Calculated properties

crystal; space group; system; theory; remark; result
trigonal CVMo; #164; 4 + 4 superlattice; r2SCAN; -; N(E) within ~0.4 eV of E_F 0.516 states/eV per atom
TbYCuInC; Pmm2; 2 + 2 superlattice; PBEsol; -; "N(E) within ~0.4 eV of E_F 1.834 states/eV per atom; spin polarisation near the Fermi level -61.55 %; maximum site-projected spin moment 5.894 μB"
tetragonal NbPt3; #139; -; BEEF-vdW; -; N(E) within ~0.4 eV of E_F 0.567 states/eV per atom
trigonal Ba2PtCuBiSb; #156; 2 + 2 superlattice; BLYP; doubtful: the k-mesh, or the interpolation on it, may be too coarse; N(E) within ~0.4 eV of E_F 0.492 states/eV per atom
ThSi2-type YSi2; -; -; PBEsol; -; N(E) within ~0.4 eV of E_F 0.424 states/eV per atom
monoclinic Sc2Fe2CoAl; #12; -; PBEsol; -; "N(E) within ~0.4 eV of E_F 0.870 states/eV per atom; spin polarisation near the Fermi level -18.26 %; maximum site-projected spin moment 1.620 μB"
BaMgCoGa2; P4/mmm; -; PBEsol; -; "N(E) within ~0.4 eV of E_F 0.513 states/eV per atom; G_H 44.36 GPa; polycrystalline Young's modulus (Hill) 108.3 GPa; elastic modulus C11 174.2 GPa; elastic modulus C12 17.01 GPa; elastic modulus C13 13.03 GPa"
MnFeCo6Ga4; Cmmm; 1 + 1 superlattice; WC; -; "N(E) within ~0.4 eV of E_F 0.623 states/eV per atom; spin polarisation near the Fermi level 18.40 %; maximum site-projected spin moment 3.011 μB"
tetragonal NaPoS2; #141; -; MS2; -; N(E) within ~0.4 eV of E_F 0.212 states/eV per atom
ZrNi2Ge2; I4/mmm; -; r2SCAN; -; N(E) within ~0.4 eV of E_F 0.615 states/eV per atom
tetragonal NbWGa; #107; -; PBEsol; -; N(E) within ~0.4 eV of E_F 0.486 states/eV per atom
orthorhombic Cu6SiGe; #25; 1 + 1 superlattice; SG4; -; N(E) within ~0.4 eV of E_F 0.269 states/eV per atom